Computed values

1. Ag-substituted polar orthorhombic Hf0.5Zr0.5O2 with Ag on 6.25% of cation sites and 4.69% of the O sites vacant to compensate it, zero stress, single Hf15Zr15Ag2O61 SQS, single domain, axis 1 ∥ long axis, axis 3 ∥ P (fluorite reference): DFT-LDA (remark: not checked against measurements) piezoelectric constant e31 0.53 C/m², piezoelectric constant e32 -1.30 C/m², piezoelectric constant e15 0.27 C/m², piezoelectric constant e24 0.94 C/m²
2. Eu-substituted polar orthorhombic HfO2 with Eu on 18.8% of cation sites and 4.69% of the O sites vacant to compensate it, zero stress, single Hf26Eu6O61 SQS, single domain, axis 1 ∥ long axis, axis 3 ∥ P (fluorite reference): HSE06 hybrid DFT (remark: not checked against measurements; the polar phase is strongly distorted; a more distorted form of the stress-free polar phase is lower) piezoelectric constant e31 0.53 C/m², piezoelectric constant e32 -0.25 C/m², piezoelectric constant e15 0.36 C/m², piezoelectric constant e24 0.64 C/m²
3. Ho-substituted polar orthorhombic Hf0.5Zr0.5O2 with Ho on 12.5% of cation sites and 3.12% of the O sites vacant to compensate it, zero stress, single Hf14Zr14Ho4O62 SQS, single domain, axis 1 ∥ long axis, axis 3 ∥ P (fluorite reference): HSE06 hybrid DFT (remark: not checked against measurements) piezoelectric constant e31 -0.22 C/m², piezoelectric constant e32 -1.00 C/m², piezoelectric constant e15 0.16 C/m², piezoelectric constant e24 0.65 C/m²
4. wurtzite GaN with Sr on 25% of the cation sites and Si on 25% of the cation sites, stress-free, one quasi-random Ga24Sr12Si12N48 cell, single domain: r²SCAN+rVV10 (remark: not checked against measurements) piezoelectric constant e31 -0.28 C/m², piezoelectric constant e15 -0.23 C/m², piezoelectric constant e31,f of a clamped film -0.40 C/m²